Simulation summary

At the DFT (r2SCAN) level, the PdNi2Co3 (131) surface (C2/m, #12) shows a surface formation energy of 2.0 J m-2.
At the DFT (r2SCAN) level, the HfCaO3 (001) surface (P4_2mc, #105) shows a surface formation energy of 1.5 J m-2.
At the the study of doping limits (r²SCAN, against HSE06's band edges) level, SrP3 (C2/m, #12) shows an n-type dopability limit below the conduction-band minimum (CBM) of -0.53 eV, an E_pin(p-type) − E_VBM of -1.52 eV and a doping limit (lesser of n-type and p-type) of -1.52 eV.
According to TASK, L21 GaTaFe2 has a calculated TASK lowest direct band gap minus fundamental band gap of 0.04 eV.
At the G0W0 with the Bethe-Salpeter equation (from r²SCAN) level, Mg3WN4 (I-42m) (remark: estimated for the indirect exciton, with the direct one at 4.42 eV) shows a calculated optical bandgap at the G0W0/BSE level of 4.18 eV.
According to DFT (r2SCAN), the Li2O (210) surface (P4_2/mnm, #136) has a surface formation energy of 0.9 J m-2.
According to DFT (r2SCAN), HfSc4N5 (I4/mmm, #139) has a rigidity modulus of 178 GPa and an elastic modulus of 423 GPa.
At the r²SCAN+rVV10 level, Zr2KSe4 (Cmcm, #63) shows a rigidity modulus of 32 GPa and an elastic modulus of 81 GPa.
At the DFT (r2SCAN) level, Hf2ZnSb3 (P-4m2) shows a crystal density of 9.86 g/cm3, an energy above the convex hull of competing phases of 0 meV per atom, a cohesive energy Ec of 4.09 eV atom⁻¹ and an electronic DOS g(EF) of 0.45 per eV per atom.
At the DFT (r2SCAN) level, Rh2BeO4 (Fd-3m, #227) shows a calculated Eg^dir of 1.50 eV.
At the r²SCAN+U level, Ti8O13 (R-3, #148) shows a crystal density of 3.88 g/cm3 and an energy above the convex hull of competing phases of 36 meV per atom.
According to DFT (r2SCAN), Ti4Ge3 (I-43d) has a rigidity modulus of 78 GPa and an elastic modulus of 196 GPa.
According to DFT (r2SCAN), ZnSnO2 (Pnnm) has a net magnetization of 0.0 μB/atom.
According to DFT (r2SCAN), the LaLi3N2 (110) surface (Ia-3, #206) has a surface formation energy of 0.9 J m-2.
According to DFT (r2SCAN), RhRuLa2Ge2 (P-4m2, #115) has a volume per atom of 22 Å^3/atom.
According to DFT (r2SCAN), AlSmCaGeO6 (Pc, #7) (remark: 4f moments left out) has a net magnetization of 0.0 μB/atom.
At the r²SCANh level, orthorhombic SnCa2 shows a calculated energy band gap of 0.6 eV. Measurements on SnCa2 (Pnma) find a band gap of 0.9 eV (PbCl2 type).
According to DFT (r2SCAN), Fe2Ti3Mg2 (I4/mmm, #139) (remark: the magnetic order is undecided) has a net magnetization of 0.1 μB/atom.
At the DFT (r2SCAN) level, BaSrC2N4 (P4/nbm, #125) shows a net magnetization of 0.0 μB/atom.
According to DFT (r2SCAN), the AlCo4Fe3 (321) surface (Im-3m, #229) has a surface formation energy of 2.9 J m-2.
According to hybrid DFT (HSE06), BiSr3N (Pm-3m, #221) has a hole Fermi surface complexity factor (HSE06) of 1.7, a minimum effective mass of holes over all directions at the HSE06 level of 0.18 m0, a mh* in the heaviest direction (HSE06) of 0.18 m0, a minimum vertical separation between the two highest valence bands near the VBM (HSE06) of 0.00 eV, an assured p-type complexity factor at the HSE06 level of 1.7 and an assured hole density-of-states effective mass (HSE06) of 0.26 m0.
At the r²SCAN+rVV10 level, Al3AsS3 (Pmm2, #25) shows a rigidity modulus of 28 GPa and an elastic modulus of 69 GPa.
At the DFT (r2SCAN) level, Hf2GeN (P63/mmc) shows a net magnetization of 0.0 μB/atom.
According to r²SCAN+rVV10, against HSE06's band edges, interstitial H in CuCd2AlTe4 (I-4) has a donor energy level below the bottom of the conduction band of 0.97 eV, an acceptor CTL w.r.t. VBM of 0.81 eV, an ionisation energy of the defect's deepest level with respect to the closer band edge of 0.81 eV and a defect formation energy of interstitial hydrogen in the +1 charge state for EF at the top of the valence band of 1.12 eV.